crystal & symmetry & case & method & remark & result \\
\hline
ordered YZn$_2$Ga$_{0.5}$Al$_{1.5}$ & No. 115 & neutral yttrium vacancy, 30-atom cell, from the pure elements & HSE06 & doubtful: it includes the strain energy of another functional's geometry & energy of formation 4.0 eV \\
CoCaF$_5$ & No. 15 & - & PBEsol+DMFT & not the ground state & largest screened d-shell local moment in the paramagnetic phase 3.806 μB; largest instantaneous d-shell moment m$_{inst}$ 3.829 μB \\
ordered Zr$_{0.5}$Ti$_{0.5}$AsTe$_{0.5}$Se$_{0.5}$ & No. 44 & - & PET-OMAD-S (machine-learned potential) & - & ΔH$_{mix}$ relative to ZrTiAs$_2$Te$_2$ (Imm2) and ZrTiAs$_2$Se$_2$ (Imm2) 30.05 meV/atom \\
TiWHf$_2$O$_8$ & No. 35 & (100) surface, 10.0 Å film & PBEsol & - & surface energy γ 1.2 J m⁻² \\
Fe$_2$Ca$_2$P$_2$CN & No. 74 & - & HSE06 & - & net magnetic moment μ 0.4 μB per atom \\
V7Ge & Pm-3 & In substituting for Ge, 1 in 4 & r2SCAN & - & substitution energy E$_{sub}$ 2.0 eV \\
ZrSnS3Se & Cm & sheet, 1 layer & LDA & doubtful: the smearing may have much effect on the result & ionization potential 6.5 eV \\
GaLa$_5$Se$_4$ & No. 87 & (100) surface, 14.4 Å film & r2SCAN & - & surface energy γ 0.9 J m⁻² \\
Ga3AlP2Sb2 & Cmm2 & neutral Ga vacancy (site 1 of 2), 32-atom cell, from the pure elements & r2SCAN & - & energy of formation 2.7 eV \\
ZrSSe & P2/m & sheet, 4 layers & rVV10 & - & cleavage energy E$_{cl}$ 0.4 J m⁻² \\
La$_2$AsSe & No. 141 & - & r2SCAN & - & cell parameter a 6.148 Å; c lattice constant 12.32 Å \\
In2GeSiO7 & Cm & Pb substituting for In, 1 in 6 & PET-OMat-S (machine-learned potential) & - & substitution energy E$_{sub}$ 2.0 eV \\